Calculated properties

RPBE//rev-vdW-DF2 gives the reaction SiH* → H* + Si* on Ir(211) precovered with 14.6 F per nm² (1.09 nm² cell) (remark: the layer has a lower arrangement that the search missed; the layer rearranges into a higher form than its reference, and a lower one may exist; a reactant or product has no intact minimum) an energy of the transition state less that on the clean surface, both relative to the gas of 2.57 eV.
transition-state theory on optB88-vdW//r²SCAN+rVV10 predicts that the reaction O-H* + Hf(MeCp)2Me(OMe) → O-Hf(MeCp)2Me* + MeOH (Hf(MeCp)2Me(OMe) = methoxo(methyl)bis(methylcyclopentadienyl)hafnium) on hydroxylated m-ZrO<sub>2</sub>(-111) surface (4.5 bridging OH/nm²) (in-plane cell area 1.33 nm², pressure of the gas 10 Pa) (remark: not checked against measurements) has a Arrhenius activation energy of desorption of the gaseous product (250 °C) of 0.69 eV and a log10 of the rate constant of desorption of the gaseous product in s⁻¹ (250 °C) of 10.5.
optB88-vdW//rev-vdW-DF2 predicts that the dissociation of adsorbed CH<sub>3</sub>NH into adsorbed CH<sub>3</sub>N and H on the Co/Si-terminated CoSi<sub>2</sub>(110) surface (remark: not checked against measurements) has a reaction energy (each species adsorbed separately) of 0.07 eV.
r2SCAN predicts that an O atom (bonded to 3 In; to 4 In without the defect; 1.80 Å from the defect) at interstitial H (charge +1; as a hydroxyl; nearest metals In at 2.7 Å, In at 2.8 Å, In at 2.8 Å, In at 3.0 Å and In at 3.0 Å) in In-Ga-O in the amorphous phase (In:Ga at. ratio 3:1) (remark: such values missed their lab check; a learned potential made the glass; includes a lasting rearrangement of the glass) has a quadrupole coupling C_Q of ¹⁷O of 4.64 MHz and a field-gradient asymmetry η of 0.47.